{"compound": "N adatom on Ir(110)", "method": "PBEsol", "closest Ir separation at the energetically most favourable adsorption site [Å]": 1.83, "height above the topmost atom of the clean surface at the most stable adsorption site [Å]": 1.27, "net Bader charge at the lowest-energy adsorption site [e]": -0.67, "absolute value of the Hirshfeld-projected spin moment on the adatom, most stable site [μB]": 0.00}